Calculations on the (100) surface of ZrNi5B2 in Immm (5.1 Å film) with DFT (PBEsol) yield a specific surface energy of 2.78 J/m². Calculations on the (110) surface of Mn2CoAl in P4mm (8.0 Å film) with hybrid DFT (HSE06) yield a net magnetization of 2.33 μB/atom. Calculations on a neutral O interstitial in In5As2Sb3 in Cm (30-atom cell) with DFT (r2SCAN) yield a maximum host-atom displacement of 0.424 Å. Calculations on a (100)-oriented surface of marcasite FeS2 in Pnnm, No. 58 (d_slab = 11.0 Å) with DFT (r2SCAN) (remark: doubtful) yield a work function of 4.74 eV. With hybrid DFT (HSE06), we obtain for a (010)-oriented surface of BiNbO4 in C2/c, No. 15 (d_slab = 11.2 Å) an E_vac − E_VBM of 8.17 eV. Calculations on Ba2SrCa in P4mm with PET-OMat-S (machine-learned potential) yield a polycrystalline shear modulus in the Voigt-Reuss-Hill approximation of 4.67 GPa, a VRH Young's modulus of 12.08 GPa, a C11 of 12.43 GPa, a C12 of 11.20 GPa, a C13 of 7.60 GPa and a C33 of 11.25 GPa. With DFT (PBEsol), we obtain for Ti2W2C3 in C2/m, No. 12 (remark: without LO-TO splitting) a highest-frequency Γ mode without LO–TO splitting of 763 cm^-1. Calculations on Sr2As in I4/mmm, No. 139 with DFT (r2SCAN) yield a unit-cell parameter a of 4.843 Å and a cell parameter along the c axis of 16.86 Å. Calculations on Se substituting for Te in CuAlSTe in Cc (1 in 10) with DFT (r2SCAN) yield a unit-cell parameter a of 7.975 Å, a unit-cell edge length b of 7.972 Å, a cell parameter along the c axis of 6.806 Å, a mean distance between the dopant and its 4 nearest neighbours of 2.460 Å and a volume change per atom of -1.122 %. With DFT (PBEsol), we obtain for Mg3RhAg2 in P4/mmm, No. 123 a C33 of 98.52 GPa, a C44 of 61.91 GPa, a ν (Hill average) of 0.287, a longitudinal sound speed in the polycrystalline material of 4.649 km s⁻¹, a shear sound speed (polycrystalline) of 2.540 km s⁻¹ and a Debye temperature (elastic) of 330.3 K. Calculations on Cu3Sn in P63/mmc with WC yield a N(E) within ~0.2 eV of EF of 0.260 states/eV per atom. Calculations on the (100) surface of InGa3 in I4/mmm (10.2 Å film) with hybrid DFT (HSE06) (remark: doubtful) yield a N(E) within ~0.2 eV of EF of 0.348 states/eV per atom. With DFT (PBEsol), we obtain for Ca3IrAl3Si2 in P-62m, No. 189 a bulk modulus B0 of 81 GPa. With SevenNet-0 (machine-learned potential), we obtain for GdNi2Pd2In in Imm2, No. 44 a V/N of 16.6 Å³/atom. With DFT (r2SCAN), we obtain for S substituting for N in SrHN in Cmcm (1 in 16) a net μ_spin per cell of 1 Bohr magnetons and a largest local magnetic moment (spin contribution) of 0.325 Bohr magnetons. With DFT (PBEsol), we obtain for the Ta_Zn⁰ defect in Ta2MoZn in P4/mmm, No. 123 (32-atom supercell, elemental reference states) a ΔEf of 0.33 eV. With PET-MAD-S 1.6 (machine-learned potential), we obtain for the (110) surface of NbVRu2 in P4/mmm (6.2 Å film) a specific surface energy of 2.81 J/m². Calculations on La3CoBi in I4/mcm, No. 140 with DFT (PBEsol) yield a calculated Eg of 0.00 eV. Calculations on TaPtSi in Pnma, No. 62 with DFT (LDA) yield a formation energy per atom of -0.77 eV per atom. With PET-OMat-S (machine-learned potential), we obtain for the Va_V⁰ defect in Ti2V2C3N in R-3m, No. 166 (32-atom supercell, elemental reference states) a ΔEf of 5.02 eV. With MACE-MPA-0 (machine-learned potential), we obtain for YbNi2P2 in I4/mmm, No. 139 a V/N of 14.0 Å³/atom. With DFT (r2SCAN), we obtain for the Zn_Hg defect (next to 2 Se and 2 Te) in CdHgSeTe in P2, No. 3 (1 in every 6 substituted) a unit-cell parameter a of 7.534 Å, a unit-cell edge length b of 4.422 Å, a cell parameter along the c axis of 10.13 Å, a mean distance between the dopant and its 4 nearest neighbours of 2.612 Å and a volume change per atom of -1.680 %. With GW (G₀W₀@r2SCAN), we obtain for the O_i⁰ defect in LaTl5S4 in P-1, No. 2 (supercell of 30 atoms) a calculated largest spacing between adjacent energy levels near the Fermi level of 1.852 eV and a calculated E_LUMO − E_HOMO of 1.852 eV. With DFT (r2SCAN), we obtain for TiNbSi4 in C2/m, No. 12 a unit-cell parameter a of 13.82 Å, a unit-cell edge length b of 3.529 Å, a cell parameter along the c axis of 7.171 Å, a D_calc of 4.807 g cm⁻³, a mean nearest-neighbour distance of 2.492 Å and a β (conventional cell) of 90.07 deg. Calculations on the Ti_Ta⁰ defect (site 1 of 2) in Ta2TiSi3C6 in P3m1, No. 156 (supercell of 36 atoms) with DFT (r2SCAN) yield a mean radial displacement of the defect's first coordination shell (positive outward) of -0.021 Å and a maximum host-atom displacement of 0.035 Å. With DFT (PBEsol), we obtain for TiCu9In2 in C2/m a N(E) within ~0.4 eV of EF of 0.531 states/eV per atom. Calculations on Hf3Cu4Si2 in P-62m, No. 189 with SOGGA11 yield a N(E) within ~0.4 eV of EF of 0.330 states/eV per atom. Calculations on a (010)-oriented surface of CsNa2F3 in Immm, No. 71 (d_slab = 11.4 Å) with SOGGA yield an electron affinity (EA) of 1.02 eV. Calculations on the (110) surface of ZrCuGa in F-43m (12.5 Å film) with DFT (r2SCAN) yield a specific surface energy of 2.09 J/m². With hybrid DFT (HSE06), we obtain for BaPb2S3 in P-3m1 a formation energy per atom of -1.14 eV per atom. Calculations on the (110) surface of Ti3Au5 in P4/mmm (12.0 Å film) with hybrid DFT (HSE06) yield a net magnetization of 0.47 μB/atom. Calculations on the (100) surface of Hg3STe2 in Imm2 (8.9 Å film) with DFT (r2SCAN) yield a calculated Eg of 1.03 eV.